- dried amorphous SiO2, with strained, exposed Si and 1.4 free OH per nm², O atom (bonded to Ru, and to Si of the surface) of intact adsorbed RuO4, coverage 0.69 per nm²: r²SCAN on r²SCAN+rVV10 geometries (remark: one small patch, and a learned potential made the glass; the surface is metastable, as it has a lower form) Bader charge on O in the ground state -0.97 e